DFT results

compound & symmetry & functional & result \\
\hline
Ti4Rh3Ir & P4/mmm & DFT-r2SCAN & mean Bader atomic volume of titanium 9.4 Å^3; mean Bader atomic volume of rhodium 19.7 Å^3; mean Bader atomic volume of iridium 21.1 Å^3 \\
CsGaNpBr6 & P312 & r²SCAN+U & mean Bader atomic volume of cesium 41.3 Å^3; mean Bader atomic volume of gallium 24.1 Å^3; mean Bader atomic volume of neptunium 19.8 Å^3; mean Bader atomic volume of bromine 42.6 Å^3 \\
WRu3 & P-6m2 & DFT-r2SCAN & mean Bader atomic volume of tungsten 14.0 Å^3; mean Bader atomic volume of ruthenium 14.2 Å^3 \\
Sc5ZrIr6 & Immm & DFT-r2SCAN & mean Bader atomic volume of scandium 9.5 Å^3; mean Bader atomic volume of zirconium 12.0 Å^3; mean Bader atomic volume of iridium 23.8 Å^3 \\
AgIn3Sn2Se8 & R3m & r²SCAN+rVV10 & mean Bader atomic volume of silver 24.5 Å^3; mean Bader atomic volume of indium 17.4 Å^3; mean Bader atomic volume of tin 22.6 Å^3; mean Bader atomic volume of selenium 32.0 Å^3 \\
Mg2MnNi2 & Immm & DFT-r2SCAN & mean Bader atomic volume of magnesium 6.2 Å^3; mean Bader atomic volume of manganese 17.8 Å^3; mean Bader atomic volume of nickel 22.8 Å^3 \\
double perovskite Sr2TmSbO6 & - & DFT-r2SCAN & mean Bader atomic volume of strontium 16.5 Å^3; mean Bader atomic volume of thulium 11.7 Å^3; mean Bader atomic volume of antimony 8.7 Å^3; mean Bader atomic volume of oxygen 14.0 Å^3 \\
C12H20Cl2N2OPt & P-1 & r²SCAN+rVV10 & mean Bader atomic volume of nitrogen 9.9 Å^3; mean Bader atomic volume of hydrogen 6.1 Å^3; mean Bader atomic volume of platinum 20.5 Å^3; mean Bader atomic volume of carbon 9.3 Å^3; mean Bader atomic volume of oxygen 14.3 Å^3; mean Bader atomic volume of chlorine 29.3 Å^3 \\